Simulation summary

HSE06 run on cubic In2O3, N–H defect pair (N_O–H_i), charge +1, spin 1/2, about C1 symmetry, nucleus: In with 5 O at 2.09 to 2.20 Å and 1 N at 2.55 Å, 2.55 Å from the atom with the most spin (remark: this charge is never the stable one; the isotropic part lacks core polarization) finished: principal ¹¹⁵In hyperfine value (smallest in size) = -171 MHz, principal ¹¹⁵In hyperfine value (middle in size) = -206 MHz, principal ¹¹⁵In hyperfine value (largest in size) = -207 MHz
HSE06 run on InGaZnO4 in P2/m, Ga–vacancy defect pair (Ga_Zn–V_In), Ga and Zn ordered in rows, charge -1, spin 1/2, on the In site with 6 O at a mean 2.19 Å, about Cs symmetry, nucleus: In with 6 O at 2.10 to 2.27 Å, 2.22 Å from the atom with the most spin, mean of 2 alike (remark: the isotropic part lacks core polarization) finished: principal ¹¹⁵In hyperfine value (smallest in size) = -76.0 MHz, principal ¹¹⁵In hyperfine value (middle in size) = -77.0 MHz, principal ¹¹⁵In hyperfine value (largest in size) = -82.9 MHz